DFT results

We ran DFT-r2SCAN on chlorine at the selenium position in Y2TeSe (No. 160) (1 in 7) and found that its density of states within about 0.4 eV of the Fermi level is 0.455 states/eV per atom.
When AlPt5Si (No. 123) is calculated with TM, the density of states within about 0.4 eV of the Fermi level is 0.443 states/eV per atom.
When antimony at the zinc position (next to 1 Se and 3 Te) in Zn3MgSe2Te2 (No. 156) (1 in 12) is calculated with MS1 (remark: doubtful), the net spin moment of the cell is 0.335 μB and the largest spin moment on one atom is 0.073 μB.
When Ag4Mg2Sr (No. 139) is calculated with DFT-PBEsol, the calculated band gap is 0.00 eV.
When gold at the zinc position in stannite-type ZnCu2SiTe4 (1 in 4) is calculated with r²SCAN+rVV10, the substitution energy is 1.00 eV.
When Sr3SiN3 (No. 148) is calculated with MACE-MPA-0 (machine-learned potential), the shear modulus (Hill average) is 39.65 GPa, the Young's modulus (Hill average) is 96.99 GPa, the elastic constant C11 is 123.7 GPa, the elastic constant C12 is 39.97 GPa, the elastic constant C13 is 26.75 GPa and the elastic constant C33 is 97.50 GPa.
We ran MACE-MPA-0 (machine-learned potential) on neutral oxygen at an interstitial site in Al3BN2P2 (No. 156) (32-atom cell, from the pure elements) and found that its defect formation energy is -2.15 eV.
We ran DFT-HSE06 on CrGe(10-10) (No. 191) (18.6 Å film) and found that its density of states within about 0.2 eV of the Fermi level is 0.382 states/eV per atom.